Relaxed structures from a DFT study of the aqueous equilibrium [Au(C2H3N3)(H2O)]⁺ + C2H3N3 ⇌ [Au(C2H3N3)2]⁺ + H2O; ligand, in any protonation state: 1,2,4-triazole

They can include metastable forms and fragments. Learned potentials proposed many of the starting structures.

A dissolved species (1 Au, 4 C, 6 H and 6 N atoms, charge +1, singlet), relaxed in B3LYP-D4 in a continuum of water:
17
pbc="F F F"
Au -0.04 0.021 0.047
C -0.027 3.062 -0.343
N -0.199 1.817 -0.89
C -0.495 2.042 -2.174
N -0.495 3.359 -2.363
N -0.203 4.022 -1.223
H 0.226 3.232 0.702
H -0.701 1.299 -2.942
C 1.22 -2.487 1.207
N 0.112 -1.768 0.997
C -0.897 -2.498 1.57
N -0.46 -3.613 2.112
N 0.869 -3.584 1.873
H 2.234 -2.239 0.899
H -1.94 -2.187 1.573
H -0.684 3.862 -3.232
H 1.479 -4.341 2.188

A dissolved species (1 Au, 4 C, 6 H and 6 N atoms, charge +1, singlet), relaxed in B3LYP-D4 in a continuum of water:
17
pbc="F F F"
Au 0.123 -0.053 -0.09
C -1.434 3.699 0.403
N -1.793 3.201 1.619
C -1.355 1.928 1.656
N -0.755 1.672 0.506
N -0.801 2.787 -0.292
H -1.652 4.714 0.075
H -1.476 1.241 2.49
C 0.421 -2.847 -1.242
N 1.009 -1.78 -0.693
C 2.34 -2.104 -0.626
N 2.584 -3.304 -1.103
N 1.368 -3.751 -1.483
H -0.637 -2.975 -1.461
H 3.103 -1.44 -0.224
H 1.251 -4.677 -1.898
H -2.296 3.69 2.361

A dissolved species (1 Au, 4 C, 6 H and 6 N atoms, charge +1, singlet), relaxed in B3LYP-D4 in a continuum of water:
17
pbc="F F F"
Au 0.023 0.005 0.087
C -1.262 3.848 0.66
N -2.448 3.33 0.233
C -2.229 2.026 -0.017
N -0.959 1.77 0.249
N -0.341 2.917 0.678
H -1.121 4.89 0.942
H -2.971 1.316 -0.375
C 1.945 -2.095 -0.939
N 2.321 -3.361 -0.673
C 1.574 -3.771 0.39
N 0.768 -2.813 0.776
N 1.009 -1.759 -0.068
H 2.347 -1.469 -1.732
H 1.651 -4.759 0.841
H -3.334 3.827 0.123
H 3.028 -3.9 -1.175

A dissolved species with 12 outer waters (1 Au, 4 C, 30 H, 6 N and 12 O atoms, charge +1, singlet), relaxed in B3LYP-D4 in a continuum of water:
53
pbc="F F F"
Au 1.051 0.59 -0.561
C 1.141 3.645 -0.722
N 1.061 2.449 -1.377
C 0.992 2.773 -2.678
N 1.029 4.095 -2.783
N 1.123 4.66 -1.559
H 1.211 3.744 0.359
H 0.919 2.083 -3.515
C 2.09 -1.984 0.681
N 1.036 -1.267 0.262
C -0.049 -2.057 0.517
N 0.299 -3.202 1.063
N 1.645 -3.14 1.159
H 3.135 -1.686 0.643
H -1.075 -1.772 0.295
H 0.998 4.705 -3.66
H 2.199 -3.943 1.574
O -5.001 -5.724 2.071
H -4.364 -5.974 1.356
H -5.582 -5.059 1.672
O -3.015 -6.438 0.302
H -2.268 -6.07 0.84
H -3.013 -5.925 -0.52
O 0.971 -6.679 3.321
H 0.867 -6.474 4.278
H 0.182 -6.276 2.883
O 2.494 7.82 -3.963
H 2.159 7.75 -3.037
H 3.441 7.623 -3.905
O 2.972 -5.207 2.288
H 2.263 -5.789 2.683
H 3.437 -5.766 1.646
O 1.261 7.444 -1.528
H 1.228 6.457 -1.431
H 1.604 7.789 -0.69
O 0.741 -6.104 6.05
H 0.612 -5.156 6.213
H -0.039 -6.525 6.444
O -1.551 6.852 -4.75
H -2.235 6.191 -4.564
H -1.467 7.378 -3.915
O -3.107 -4.746 3.815
H -3.218 -3.792 3.94
H -3.863 -5.021 3.238
O -1.148 8.355 -2.496
H -1.825 8.242 -1.811
H -0.307 8.042 -2.081
O -1.129 -5.445 2.026
H -1.775 -5.122 2.701
H -0.673 -4.639 1.682
O 0.954 5.719 -4.908
H 1.546 6.468 -4.652
H 0.043 6.107 -4.901

A dissolved species with 12 outer waters (1 Au, 4 C, 30 H, 6 N and 12 O atoms, charge +1, singlet), relaxed in B3LYP-D4 in a continuum of water:
53
pbc="F F F"
Au -0.524 1.489 1.065
C -2.132 5.075 2.216
N -3.285 4.36 2.257
C -2.96 3.105 1.896
N -1.66 3.063 1.646
N -1.132 4.308 1.847
H -2.059 6.134 2.457
H -3.652 2.269 1.824
C 0.223 -1.241 -0.049
N 0.627 -0.08 0.488
C 1.989 -0.184 0.562
N 2.416 -1.339 0.102
N 1.294 -1.99 -0.279
H -0.802 -1.535 -0.265
H 2.635 0.596 0.958
H 1.338 -2.968 -0.685
H -4.25 4.711 2.523
O -0.802 -6.04 -1.13
H -0.875 -6.53 -0.295
H -1.61 -5.504 -1.167
O 4.688 -6.499 -2.231
H 4.466 -6.085 -1.355
H 4.43 -7.429 -2.145
O 1.639 4.551 1.575
H 1.839 4.408 0.637
H 0.65 4.521 1.633
O 4.894 -2.621 -0.51
H 4.085 -2.122 -0.255
H 4.878 -2.615 -1.496
O -7.385 4.92 0.78
H -7.191 4.092 0.314
H -7.214 5.633 0.118
O 1.483 -4.504 -1.231
H 0.664 -5.054 -1.206
H 1.882 -4.616 -2.126
O 2.464 2.407 3.131
H 2.167 3.151 2.554
H 1.813 1.707 2.972
O -5.736 5.297 2.901
H -6.362 5.14 2.146
H -6.14 4.86 3.667
O 2.986 -4.818 -3.514
H 3.586 -5.532 -3.172
H 2.666 -5.123 -4.376
O 3.918 -5.152 0.019
H 2.994 -5.007 -0.283
H 4.339 -4.268 -0.122
O 4.746 -2.699 -3.291
H 4.356 -1.89 -3.656
H 4.077 -3.405 -3.458
O -6.919 7.016 -0.946
H -6.028 7.003 -1.331
H -7.514 7.034 -1.713
